The band of the rock of CH3 bonded to N (the 3rd highest in wavenumber of 3 such; 4 modes per cell) at the reacting site after the step Si-H* + HfCp(NMe2)3 → Si-Hf(C5H5)(NMe2)2* + HNMe2 on H–Si(100)(2×1) with one Si–H bond per dimer atom (simulation cell of 1.2 nm²) was studied in DFT-PBEsol (remark: not checked against measurements; the product may have lower forms; rough, from few k-points), where its total in-plane IR intensity per cell (both components added) equals 25 km/mol.
Within r2SCAN+rVV10, the band of the torsion of OH bonded to Si (one mode per cell) at the reacting site after the step O-H* + HfCl4 → O-HfCl3* + HCl on hydroxylated α-cristobalite SiO2(101) (single silanols, 4.9 OH/nm²) (simulation cell of 1.6 nm²) (remark: not checked against measurements; the product may have lower forms) is found to have an infrared intensity per cell for polarization perpendicular to the surface of 3.5 km/mol.